Computed values

## one added water molecule (whole or as two hydroxyls) in amorphous In-Zn oxide (In:Zn = 1:3), at a site beside a void where it rests at charge 0 as two hydroxyls, with O bonded to Zn at 1.95 Å, In at 2.12 Å, and O bonded to Zn at 1.94 Å, Zn at 2.03 Å, In at 2.24 Å, Fermi level at the conduction band minimum, against water vapour
r2SCAN results
remark: a learned potential made the glass; not checked against measurements, and a related check on crystals missed; without dispersion; one site in one model
formation energy (charge 0): -0.79 eV

## beta-Si3N4, V_N, N site at Wyckoff 2c (3-fold axis), q = +1, without phonon–carrier scattering, defect density 1e20 cm⁻³, orientational average
r2SCAN + T-matrix and Boltzmann transport results
remark: this method missed its lab check on dopants that give free carriers; the defect's scattering is probably a little low; this method makes the pure crystal's conductivity far too high; a lower structure may have been missed; this charge state may not be the stable one
lattice thermal conductivity at 200 K: 155 W/(m K)
lattice thermal conductivity at 400 K: 80.5 W/(m K)
lattice thermal conductivity at 600 K: 55.6 W/(m K)

## HfO2 [P21/c, monoclinic], monoclinic baddeleyite phase, a < b < c, β = 100°, sheared on the (011) plane in the [-100] direction, other stresses relaxed to zero
r2SCAN results
volume change (at 17.5% shear strain): 1.6 %

## the gas-phase ligand exchange Si(CH3)3(N(CH3)2) + BH3 → SiH(CH3)3 + BH2N(CH3)2
transition-state theory with Eckart tunneling on PBE0-D3(BJ)//ωB97X-D3(BJ) results
remark: not checked against measurements; overstated, as the saddle lies below the reactants
log10 of the rate constant in cm³ molecule⁻¹ s⁻¹ (100 °C, high-pressure limit): -9.3
log10 of the rate constant in cm³ molecule⁻¹ s⁻¹ (200 °C, high-pressure limit): -9.9
log10 of the rate constant in cm³ molecule⁻¹ s⁻¹ (300 °C, high-pressure limit): -10.6
log10 of the rate constant in cm³ molecule⁻¹ s⁻¹ (400 °C, high-pressure limit): -11.1

## Ru(0001) (clean surface), reaction Hf(NMe2)4 → C8H23HfN4* + H* (by C-H scission; Hf(NMe2)4 = tetrakis(dimethylamido)hafnium) at a full inhibitor layer of hexafluoroacetylacetone (enol) (bound by Hhfac → C5HO2F6* + ½ H2; 2.5 per nm²), less one molecule per cell,, surface cell area 1.57 nm²
r2SCAN+rVV10 results
Bader charge of the reacting Ru atom at the transition state: 0.04 e
Bader charge of the reacting C atom at the transition state: 0.49 e
Bader charge of the reacting H atom at the transition state: -0.15 e

## Ru(0001) (clean) vs. a-Ta2O5 (4.7 OH nm⁻²), initial uptake of bis(ethylcyclopentadienyl)ruthenium after the inhibitor 3-hexyne (100 Pa; a full layer wherever it stays), under 10 Pa of precursor
transition-state theory on optB88-vdW//r2SCAN+rVV10 (no better than guessing on published processes) results
remark: r2SCAN+rVV10 missed its lab check on sticking probabilities; first steps on ideal surfaces, not a film's selectivity; one patch of a glass that a learned potential made; the slab has a lower form; this approach missed its lab check on selectivity; uptake on Ru(0001) is rough
log10 of the uptake rate on Ru(0001) over that on Ta2O5 (350 °C): -7.8

## gas-phase ion-pair dissociation e⁻ + MgCl(NCO) → Mg(NCO)⁺ + Cl⁻ + e⁻
PBE0-D3(BJ)//ωB97X-D3(BJ) results
remark: not checked against measurements
thermochemical threshold energy at 0 K: 9.00 eV

## the reaction MoO2I2* → MoO2I* + I* on Mo(110) precovered with 10.7 O per nm², 1.12 nm² cell
harmonic transition-state theory on r2SCAN+rVV10//rev-vdW-DF2 results
remark: the same calculation in rev-vdW-DF2 missed its lab check on clean surfaces' barriers; the layer has a lower arrangement that the search missed; the barrier may be far too high, as the path may not begin at the reactant's lowest pose; the layer rearranges into a higher form than its reference, and a lower one may exist; no saddle was found on the path
log10 of the reaction probability per collision from the gas (300 °C, if the layer doesn't block it): 0.0